| Compound | Space group | Functional | Result |
|---|---|---|---|
| FeIr₅ | P-62m | DFT-r2SCAN | ⟨q_Bader⟩(Fe) 0.86 e; ⟨q_Bader⟩(Ir) -0.17 e |
| La₆RuIr₂Pd | R3 | DFT-r2SCAN | ⟨q_Bader⟩(La) 1.18 e; ⟨q_Bader⟩(Ru) -1.74 e; ⟨q_Bader⟩(Ir) -1.94 e; ⟨q_Bader⟩(Pd) -1.46 e |
| SrPtSeO₆ | P312 | DFT-r2SCAN | ⟨q_Bader⟩(Sr) 1.72 e; ⟨q_Bader⟩(Pt) 1.66 e; ⟨q_Bader⟩(Se) 2.81 e; ⟨q_Bader⟩(O) -1.03 e |
| C₁₁H₁₀O₃ | P2₁ | r2SCAN+rVV10 | ⟨q_Bader⟩(C) 0.25 e; ⟨q_Bader⟩(H) 0.08 e; ⟨q_Bader⟩(O) -1.18 e |
| ScMgCu | P-62m | DFT-r2SCAN | ⟨q_Bader⟩(Sc) 1.43 e; ⟨q_Bader⟩(Mg) 1.36 e; ⟨q_Bader⟩(Cu) -2.79 e |
| Cr₂AgAu₉ | P4/mmm | DFT-r2SCAN | ⟨q_Bader⟩(Cr) 1.01 e; ⟨q_Bader⟩(Ag) 0.28 e; ⟨q_Bader⟩(Au) -0.26 e |
| La2ScZrP4 | P2/m | DFT-r2SCAN | ⟨q_Bader⟩(La) 1.62 e; ⟨q_Bader⟩(Sc) 1.72 e; ⟨q_Bader⟩(Zr) 1.87 e; ⟨q_Bader⟩(P) -1.70 e |
| RbK₂Ag₃P₂ | R-3m | r2SCAN+rVV10 | ⟨q_Bader⟩(Rb) 0.77 e; ⟨q_Bader⟩(K) 0.76 e; ⟨q_Bader⟩(Ag) -0.10 e; ⟨q_Bader⟩(P) -1.00 e |
| C₄H₈ErNO₈ | P2₁ | r2SCAN+rVV10 | ⟨q_Bader⟩(N) -1.18 e; ⟨q_Bader⟩(H) 0.30 e; ⟨q_Bader⟩(Er) 2.33 e; ⟨q_Bader⟩(C) 1.70 e; ⟨q_Bader⟩(O) -1.29 e |
| La₃Sn₄Bi | I4/mcm | DFT-r2SCAN | ⟨q_Bader⟩(La) 1.42 e; ⟨q_Bader⟩(Sn) -0.72 e; ⟨q_Bader⟩(Bi) -1.37 e |
| CaLa2Se4 | Fd-3m | r2SCAN+rVV10 | ⟨q_Bader⟩(Ca) 1.54 e; ⟨q_Bader⟩(La) 1.87 e; ⟨q_Bader⟩(Se) -1.32 e |
| VAgAu₆ | P4/mmm | DFT-r2SCAN | ⟨q_Bader⟩(V) 1.24 e; ⟨q_Bader⟩(Ag) 0.27 e; ⟨q_Bader⟩(Au) -0.25 e |
| orthoenstatite-type magnesium metagermanate | - | DFT-r2SCAN | ⟨q_Bader⟩(Mg) 1.77 e; ⟨q_Bader⟩(Ge) 2.47 e; ⟨q_Bader⟩(O) -1.41 e |
| Mn₇FeO₁₀Cl₃ | Fm-3m | r2SCAN+U | ⟨q_Bader⟩(Mn) 1.75 e; ⟨q_Bader⟩(Fe) 2.01 e; ⟨q_Bader⟩(O) -1.20 e; ⟨q_Bader⟩(Cl) -0.75 e |
| C₁₇H₁₅BF₂N₂O₂ | P-1 | r2SCAN+rVV10 | ⟨q_Bader⟩(C) 0.15 e; ⟨q_Bader⟩(H) 0.07 e; ⟨q_Bader⟩(B) 2.44 e; ⟨q_Bader⟩(O) -1.26 e; ⟨q_Bader⟩(N) -0.95 e; ⟨q_Bader⟩(F) -0.86 e |
| Ba₄RhIr₂O₁₀ | Cmc2₁ | DFT-r2SCAN | ⟨q_Bader⟩(Ba) 1.61 e; ⟨q_Bader⟩(Rh) 1.43 e; ⟨q_Bader⟩(Ir) 1.69 e; ⟨q_Bader⟩(O) -1.12 e |
| C₁₆H₂₄Br₂O₈ | P-1 | r2SCAN+rVV10 | ⟨q_Bader⟩(C) 0.40 e; ⟨q_Bader⟩(H) 0.13 e; ⟨q_Bader⟩(O) -1.20 e; ⟨q_Bader⟩(Br) -0.03 e |
| Lu2Cu2O2SeS | P4mm | DFT-r2SCAN | ⟨q_Bader⟩(Lu) 2.13 e; ⟨q_Bader⟩(Cu) 0.39 e; ⟨q_Bader⟩(O) -1.40 e; ⟨q_Bader⟩(Se) -1.09 e; ⟨q_Bader⟩(S) -1.15 e |
| Zr7Co2Pt2 | Imm2 | DFT-r2SCAN | ⟨q_Bader⟩(Zr) 1.21 e; ⟨q_Bader⟩(Co) -2.11 e; ⟨q_Bader⟩(Pt) -2.13 e |
| CsLiCeCl₅ | C2/c | r2SCAN+U | ⟨q_Bader⟩(Cs) 0.89 e; ⟨q_Bader⟩(Li) 0.91 e; ⟨q_Bader⟩(Ce) 2.11 e; ⟨q_Bader⟩(Cl) -0.78 e |
| PdAuBi4 | I4/mcm | r2SCAN+rVV10 | ⟨q_Bader⟩(Pd) -0.41 e; ⟨q_Bader⟩(Au) -0.58 e; ⟨q_Bader⟩(Bi) 0.25 e |
| Ba₄SnSbO | Cmcm | r2SCAN+rVV10 | ⟨q_Bader⟩(Ba) 1.27 e; ⟨q_Bader⟩(Sn) -1.73 e; ⟨q_Bader⟩(Sb) -1.89 e; ⟨q_Bader⟩(O) -1.48 e |
| Nb4ZnC3 | P63/mmc | DFT-r2SCAN | ⟨q_Bader⟩(Nb) 1.54 e; ⟨q_Bader⟩(Zn) -0.58 e; ⟨q_Bader⟩(C) -1.86 e |
| Ta₃V₂Ga₃ | P6₃/mcm | DFT-r2SCAN | ⟨q_Bader⟩(Ta) 0.59 e; ⟨q_Bader⟩(V) 0.74 e; ⟨q_Bader⟩(Ga) -1.08 e |
| CrSnSe₃ | R-3 | DFT-r2SCAN | ⟨q_Bader⟩(Cr) 1.24 e; ⟨q_Bader⟩(Sn) 1.11 e; ⟨q_Bader⟩(Se) -0.78 e |
| FeN₂Se₂ | C2/m | r2SCAN+rVV10 | ⟨q_Bader⟩(Fe) 0.84 e; ⟨q_Bader⟩(N) -0.01 e; ⟨q_Bader⟩(Se) -0.41 e |
| BaPt₄B | Pnma | DFT-r2SCAN | ⟨q_Bader⟩(Ba) 1.32 e; ⟨q_Bader⟩(Pt) -0.44 e; ⟨q_Bader⟩(B) 0.43 e |
| GeSe | I4/m | r2SCAN+rVV10 | ⟨q_Bader⟩(Ge) 0.70 e; ⟨q_Bader⟩(Se) -0.70 e |
| Ca₃In₃Ga | C2/m | DFT-r2SCAN | ⟨q_Bader⟩(Ca) 1.35 e; ⟨q_Bader⟩(In) -1.07 e; ⟨q_Bader⟩(Ga) -0.86 e |
| YScGa₆ | P4/mmm | DFT-r2SCAN | ⟨q_Bader⟩(Y) 1.46 e; ⟨q_Bader⟩(Sc) 1.41 e; ⟨q_Bader⟩(Ga) -0.48 e |
| Bi₆Ti₃RuO₁₈ | P1 | DFT-r2SCAN | ⟨q_Bader⟩(Bi) 2.01 e; ⟨q_Bader⟩(Ti) 2.30 e; ⟨q_Bader⟩(Ru) 2.23 e; ⟨q_Bader⟩(O) -1.18 e |
| Mn₄Co₈Ga₃Si | R-3m | DFT-r2SCAN | ⟨q_Bader⟩(Mn) 0.55 e; ⟨q_Bader⟩(Co) -0.38 e; ⟨q_Bader⟩(Ga) 0.21 e; ⟨q_Bader⟩(Si) 0.16 e |